First-principles data

Q: What does r2SCAN meta-GGA give for MnFe₃Co₂Si₂ in R3m?
A: The compression modulus is 241 GPa.

Task: estimate the r2SCAN+rVV10 result for Na₂LuBiTe₄ in P2/m.
Answer: compression modulus 34 GPa

Q: What does r2SCAN+U give for Ni(BF₄)F in I4̄?
A: The compression modulus is 21 GPa.

Task: estimate the r2SCAN+rVV10 result for KBa₇Bi₂SbTe₃ in P2₁/m.
Answer: compression modulus 24 GPa

Task: estimate the r2SCAN+U result for InWO₄ in Cmmm.
Answer: compression modulus 214 GPa

Task: estimate the r2SCAN+rVV10 result for Cs₈PdI₆ in I4/mmm.
Answer: compression modulus 13 GPa

Task: estimate the r2SCAN+rVV10 result for SrLaInS4 in Pmc21.
Answer: compression modulus 64 GPa

Q: What does r2SCAN+rVV10 give for HgZn2Te3 in Cc?
A: The compression modulus is 49 GPa.